According to TASK, interstitial C near the nitrided SiO2/4H-SiC(11-20) interface (a-SiO2, 0.1 Å from interface 2, neighbours 1 H + 1 N + 1 Si at q = +2, 1 O + 2 Si at q = -2) (remark: one site in one model; one charge is only metastable; includes a wider rearrangement of the stack; its rebonding leaves an atom further out short of a bond; the defect moves or rebonds away from this site; the same calculation in HSE06 missed its lab check) has a thermodynamic transition level ε(0/-1) relative to the 4H-SiC valence band maximum of 3.39 eV. At the rev-vdW-DF2 level, the band of the bend of OH bonded to two Zn (mixed with the bend of OH bonded to Ga; the higher in wavenumber of 2 such; one mode per cell) at the reacting site before the step O-H* + O-SiH2(NHtBu)* → (O)2SiH2* + tBuNH2 (earlier: SiH2(NHtBu)2 binds at O-H and loses NHtBu as tBuNH2) on a-InGaZnO4 surface at a coverage of 6.9 OH/nm² (1.2 nm² supercell) (remark: such values missed their lab check in r2SCAN+rVV10; one small patch, and a learned potential made the glass) shows a harmonic normal-mode frequency of 901 cm-1. According to r²SCAN with a full core hole, an O atom (neighbours Ga at 1.83 Å (which has 4 O), Zn at 1.90 Å (4 O), In at 2.13 Å (5 O)) in a-InGaZnO (In:Ga:Zn = 1:2:1) (pristine, quenched model 6, 1 eV broadening, energies calibrated against the measured ZnO peak) (remark: not checked against measurements; a learned potential made the glass) has a σ_peak of the O K-edge absorption (single peak) of 1.38 Mb. At the rev-vdW-DF2 level, a single Rh-for-Si substitution 2.5 Å under the mixed Ni–Si termination of NiSi(111) (shortest axis b, longest axis c) (remark: this method missed its lab check on pure metals) shows a substitutional formation energy E_form (Rh supplied by solid rhodium, Si removed to solid silicon) of 1.40 eV and an energy of segregation from the corresponding site 4.9 Å deep to this site (negative if favorable) of -0.30 eV. At the PBEsol on rescaled r²SCAN geometries level, a free-standing 1.05 nm thick (0001) film of VSi2 (P6222) (5 atomic layers) (remark: not checked against measurements) shows an E − E_bulk per atom at 0 K of 0.354 eV/atom and an energy relative to bulk, normalised to the nominal surface area (T = 0 K) of 2.40 J/m^2. According to hybrid DFT (HSE06), Fe on the Y site (Fe_Y) in bixbyite yttria (Wyckoff 8a site, 6-fold coordinated by O, mean neighbour distance 2.28 Å) (remark: this method missed its lab check on levels) has a no-phonon line energy for hole trapping by the defect in charge state -1 of 3.30 eV, a Franck–Condon shift for hole capture at charge -1 of 1.24 eV, a mean energy of the phonons coupled to hole capture by a centre of charge -1 of 56 meV, a Huang–Rhys factor S (lower bound, hole capture, q = -1) of 22.2, a crossing-point barrier for nonradiative multiphonon hole capture by the center in charge state -1 of 0.86 eV and an E_em (radiative h⁺ capture, initial charge -1) of 2.06 eV. At the r²SCAN+rVV10//rev-vdW-DF2 level, Al(CH3)3 adsorbed on Al-terminated γ-TiAl(110) precovered with 3.7 CH3CH(CH3)O per nm² (1.37 nm² surface supercell) (remark: the search may have missed a lower arrangement of the layer; the slab's lower magnetic state isn't used; a rough estimate, and no saddle) shows an adlayer penetration energy, referenced to the gas-phase molecule of -0.02 eV. According to harmonic transition-state theory on rev-vdW-DF2, the surface reaction SiH3N(CH3)2* → N(CH3)2* + SiH3* on CoSi(100) (Co/Si termination) precovered with 0.6 iPr-dad/nm² (1.56 nm² cell, iPr-dad: 1,4-diisopropyl-1,4-diazabutadiene) (remark: this method missed its lab check on clean surfaces' barriers; it may split as it lands; only an estimate, as no saddle converged; may be too fast, as any rise to the separated fragments isn't counted) has a log10(k_f/s⁻¹) at 200 °C of 1.8, a log10(k_f/s⁻¹) at 300 °C of 3.9 and a log10(k_f/s⁻¹) at 400 °C of 5.3. At the r²SCAN-D4//ωB97X-D3(BJ) level, gaseous ScH(NEtMe)2 (name: bis(ethylmethylamido)hydridoscandium) (remark: not checked against measurements) shows a vertical IP of 7.24 eV, an adiabatic ionization energy (rearranged cation) of 6.93 eV, an adiabatic electron affinity (AEA) of 0.44 eV and a first VDE of the corresponding monoanion of 0.62 eV. According to rev-vdW-DF2, acetylacetone (Hacac) adsorbed on the Rh(100) surface (Hacac: acetylacetone (enol)) (remark: this method missed its lab check on binding energies) has a harmonic Gibbs free energy of adsorption at 10 Pa and 200 °C of -0.65 eV, a harmonic Gibbs free energy of adsorption at 10 Pa and 300 °C of -0.33 eV and a harmonic Gibbs free energy of adsorption at 10 Pa and 400 °C of -0.02 eV. According to hybrid DFT (HSE06), the vacancy-P pair (V_Si–P_Si) in zirconium orthosilicate (I41/amd) (charge 0, spin 1/2, about Cs symmetry, nucleus: Zr with 8 O at 2.11 to 2.27 Å, 4.83 Å from the atom with the most spin) (remark: the isotropic part is numerically unsure by about 3 MHz; the isotropic part lacks core polarization) has an isotropic hyperfine parameter a for zirconium-91 of 0.47 MHz. At the r²SCAN + harmonic transition-state theory level, Si dangling bond back-bonded to two Si and one O near the HfSiO4/Si(001) interface (0.6 Å into the Si from interface 2, the lower (001) face of Si against HfSiO4, total charge 0, reaction: Si-H + H2O → Si-OH + H2) (remark: one path at one site in one model; only H's modes are counted; no tunnelling; not checked against measurements) shows a H/D KIE for the forward step at 125 °C of 3.6, a H/D KIE for the forward step at 400 °C of 2.0, a hydrogen/deuterium rate ratio of the back reaction at 125 °C of 1.8 and a hydrogen/deuterium rate ratio of the back reaction at 400 °C of 1.6. According to rev-vdW-DF2, solid Pd(C11H5F6N2)(acac) (C11H5F6N2 has SMILES FC(F)(F)c1cc(C(F)(F)F)c(-c2ccccn2)[n-]1) (molecular solid crystallizing in P-1, primitive cell containing 2 formula units) (remark: this method missed its lab check on differences between like compounds; this functional's sublimation energies depend on the pseudopotentials) has a static sublimation energy without vibrational contributions of 150.3 kJ mol⁻¹, a Δ_subH at 298 K of 145.3 kJ mol⁻¹, a cohesive energy of the crystal relative to unrelaxed molecules of 152.1 kJ mol⁻¹ and a conformational energy change from the in-crystal to the relaxed gas-phase geometry of -1.8 kJ mol⁻¹. According to LC-ωPBE-D3(BJ)/SMD//B3LYP-D4, the cleavage of the Ge–Ge bond in Ge(GeH3)(OH)2-GeH3 (Ge cluster model) by F⁻ in aqueous solution (4 extra explicit H2O, [etchant] = 1 M, associative pathway) (remark: this method missed its lab check) has a G_rel of the reactant complex (RC) at 25 °C, with the infinitely separated reactants set to zero of 23.4 kJ mol⁻¹, a relative Gibbs energy of TS1 (Ge-F formation, 25 °C, separated reactants taken as zero) of 47.0 kJ mol⁻¹, a Gibbs free energy of the first intermediate (adduct) relative to the separated reactants at 25 °C of 40.7 kJ mol⁻¹, a ΔG_TS2 (Ge-Ge breaking, T = 25 °C, relative to the free reactants) of 125.2 kJ mol⁻¹, a ΔG(separated reactants → Int2) at 25 °C, with the bond cleaved and a new substituent on the central atom of 115.9 kJ mol⁻¹ and a G(TS3, H transfer) − G(isolated reactants) at 25 °C of 123.3 kJ mol⁻¹. According to PBE0-D3(BJ)//ωB97X-D3(BJ), the gas-phase protolysis Cu(acac)2 + CH3CH(CH3)OH → Cu(CH3CH(CH3)O)(acac) + Hacac (Hacac: acetylacetone (enol), acac: acetylacetonate) (remark: the same calculation in ωB97M-V missed its lab check on transition metals' reaction enthalpies) has a ΔH of reaction at 298 K of 91.7 kJ mol⁻¹. According to DFT-PBEsol, ruthenium metal (P63/mmc) (shear plane (11-22), shear direction [-1-123], remaining stresses zero) (remark: past the first instability in r2SCAN) has a shear force per unit deformed area at 10.5% shear strain of 21.9 GPa, a shear force per unit deformed area at 12.2% shear strain of 24.0 GPa, a shear force per unit deformed area at 14% shear strain of 25.4 GPa, a shear force per unit deformed area at 15.2% shear strain of 25.6 GPa and a shear force per unit deformed area at 17.5% shear strain of 24.6 GPa. At the RPBE//rev-vdW-DF2 level, the reaction Ti(CH3)2Cp2* + H* → Ti(CH3)2(Cp)* + CpH* on Si-terminated C49-TiSi2(021) (axes a < c < b) (remark: the saddle is only one stage's, and another may be higher; the barrier may be far too high, as the path may not begin at the reactant's lowest pose; DFT didn't follow the whole path) shows a transition-state energy relative to the separately adsorbed reactants of 2.38 eV. According to DFT (r2SCAN), an O atom (bonded to 3 In and 1 Zn; 3.39 Å from the defect) at an O vacancy (charge 0; the missing O was bonded to 2 In and 1 Ga; nearest metals In at 1.5 Å, In at 2.0 Å, Ga at 2.1 Å, Ga at 3.2 Å and Zn at 3.4 Å) in a-InGaZnO (In:Ga:Zn = 2:1:2) (remark: such values missed their lab check; a learned potential made the glass) has a ¹⁷O NMR quadrupolar coupling parameter C_Q of -1.87 MHz and an EFG asymmetry parameter η of 0.07. At the DFT (r2SCAN) level, an In atom (bonded to 6 O at 2.09 to 2.47 Å) in amorphous InGaO_x (In/Ga = 1/1) (defect-free quenched configuration #8) (remark: such values missed their lab check, which had only other elements; a learned potential made the glass) shows a nuclear quadrupole interaction constant C_Q(¹¹⁵In) of 306 MHz and an EFG asymmetry parameter η of 0.23. At the HSE06 on r²SCAN geometries level, As_Si at the 60° perfect dislocation in silicon (Fd-3m) (Burgers vector 1/2⟨110⟩, line along ⟨110⟩, glide plane (111), core structure: glide set, with a 5/7 ring and its core atoms paired along the line, one defect per 15.4 Å of line) (remark: not checked against measurements) shows a lowest-formation-energy charge state in the dislocation core, E_F at midgap of 1 e and a ground-state charge of the defect in bulk material away from the dislocation, E_F at the middle of the band gap of 1 e. According to rev-vdW-DF2 on r²SCAN+rVV10 geometries, the reaction Si-CH3 + HBr → Si-Br + CH4 of one molecule with one Si-CH3 bond in a-SiC:H with 42 at.% H (modeled as Si40C44H60) (lowest identified by screening such bonds) (remark: the same calculation in r2SCAN+rVV10 missed its lab check on reaction energies; the glass is a bond-switching model) has a final-state energy relative to the free reactant molecule and pristine glass (by-product in the gas phase, negative if exoergic) of -1.31 eV. According to hybrid DFT (HSE06), the O-N pair (O_N–N_O) in sinoite (disilicon dinitride oxide) (charge +1, spin 1/2, about C1 symmetry, nucleus: N with 3 Si at 1.69 to 1.74 Å, 2.78 Å from the atom with the most spin) has a spin-up minus spin-down p occupation in the atom's PAW sphere of 0.022 electrons. At the DFT (r2SCAN) level, an O atom (bonded to 1 In and 3 Zn; 2.97 Å from the defect) at an O vacancy holding one H (charge +1; as H on metal; the missing O was bonded to 2 In and 2 Zn; nearest metals Zn at 1.9 Å, In at 2.3 Å, Zn at 2.6 Å, In at 2.7 Å and Zn at 3.1 Å) in amorphous InZnO_x (In/Zn = 1/2) (remark: such values missed their lab check; a learned potential made the glass; the sign means little, as η is near 1) shows a ¹⁷O NMR quadrupolar coupling parameter C_Q of 2.09 MHz and an EFG asymmetry parameter η of 0.95. According to DFT (r2SCAN), a Ga atom (bonded to 4 O; 3.16 Å from the defect) at interstitial H (charge -1; as a hydroxyl; nearest metals Ga at 2.5 Å, Ga at 2.6 Å, In at 2.8 Å, In at 3.0 Å and In at 3.1 Å) in amorphous InGaO_x (In/Ga = 1/2) (remark: such values missed their lab check; a learned potential made the glass; metals trap two of the electrons, and in HSE06 such forms are almost never as stable as charge +1; includes a lasting rearrangement of the glass) has a ⁷¹Ga C_Q of 16.9 MHz and an EFG asymmetry parameter η of 0.29. According to transition-state theory with Eckart tunneling on ωB97M-V//ωB97X-D3(BJ), the gas-phase ligand exchange SiH2I2 + SiH2I2 → SiHI3 + SiH3I (remark: not checked against measurements) has a log₁₀ of the rate coefficient in cm³ molecule⁻¹ s⁻¹ at 100 °C in the high-pressure limit of -39.3, a log₁₀ of the rate coefficient in cm³ molecule⁻¹ s⁻¹ at 200 °C in the high-pressure limit of -34.2, a log₁₀ of the rate coefficient in cm³ molecule⁻¹ s⁻¹ at 300 °C in the high-pressure limit of -30.9 and a log₁₀ of the rate coefficient in cm³ molecule⁻¹ s⁻¹ at 400 °C in the high-pressure limit of -28.5. According to r²SCAN with HSE06 band edges, Sb on the Mg site (Sb_Mg) in ordered Mg0.5Zn0.5O (Pmc21) (atomically ordered alloy, growth limit most favourable to defect formation, antimony and magnesium chemical potentials of 0 and -3.47 eV, respectively, measured from the elements) (remark: the host itself is unstable; the chemical potentials are unsure; an unsure finite-size correction; not checked against measurements) has a formation energy at the VBM for charge state +3 of -4.67 eV and a formation energy at the VBM for charge state +2 of -2.91 eV. According to PBEsol ΔSCF on r²SCAN+rVV10 geometries, a surface O atom (bonded to Si, and to Mo of the adsorbate; 0.4 Å below the adsorbate-free surface's top heavy atom) beside the adsorbed product of the step O-Mo(NtBu)2(NMe2)* + H2S → O-Mo(NtBu)2(SH)* + HNMe2 (earlier: Mo(NtBu)2(NMe2)2 binds at O-H and loses NMe2 as HNMe2) on α-cristobalite SiO2(101) slab with single (Q3) silanols at a coverage of 4.9 nm⁻² (areal coverage of 0.61 per square nanometer) (remark: its lab check passed, but had no case like this; the product may have lower forms) has a binding energy E_b of the oxygen 1s level with respect to the vacuum level of the surface without adsorbates (calibrated to one measured line) of 536.81 eV and an O 1s binding energy shift relative to the substrate peak of -1.14 eV. According to rev-vdW-DF2, Al(N,N'-diisopropylacetamidinate)(C2H5)2 adsorbed on Al-terminated NiAl(100) (iPr-amd: N,N'-diisopropylacetamidinate) (remark: a bond is so stretched that an adsorbate may be little more than its pieces) has a minimum Al-Al bond length between adsorbate and surface of 2.54 Å, a shortest C–Al bond length between adsorbate and surface of 2.08 Å, a shortest N–Al bond length between adsorbate and surface of 2.02 Å, a largest C-C bond length inside the adsorbate of 1.54 Å, an Al–C bond distance in the adsorbate of 2.01 Å and a maximum C-N bond length within the adsorbate of 1.55 Å. At the rev-vdW-DF2 level, subsurface interstitial H under the Pt(111) surface (the most weakly bound atom of an adsorbed layer of 10.6 H atoms/nm² (5 per cell), with the others left on the surface, most stable site 2.15 to 4.3 Å deep) shows a Δr_max of the host atoms (due to all H in the cell) of 0.15 Å and a host-lattice strain energy per cell due to all H atoms of 0.43 eV. At the optB86b-vdW on r²SCAN geometries level, Rh diffusing by the vacancy mechanism in tantalum mononitride (P-6m2) (substituting for N, as a complex with a vacant N site) (remark: the same calculation in r2SCAN missed its lab check) shows a Q at fixed vacancy concentration of 2.82 eV. At the DFT (r2SCAN) level, interstitial Si near the interface of Si4O5N2 on Si(001) (depth 1.6 Å in Si (interface 1), bonded to 5 Si in charge state +2 and to 4 Si in charge state -1) (remark: one site in one model; one charge is only metastable; the defect moves or rebonds away from this site; its depth differs with its charge; the same calculation in HSE06 missed its lab check) shows a defect level (+2/+1) above E_V of silicon of -0.18 eV. According to TASK, a Ge vacancy near the interface of SiO2 on Si0.75Ge0.25(110) strained to Si (8.7 Å into the Si0.75Ge0.25 from interface 1, at a site bonded to 2 Ge + 2 Si) (remark: one site in one model; the same calculation in HSE06 missed its lab check) has a 0/-1 CTL relative to the Si0.75Ge0.25 VBM of 0.33 eV and a -1/-2 CTL relative to the Si0.75Ge0.25 VBM of 0.75 eV.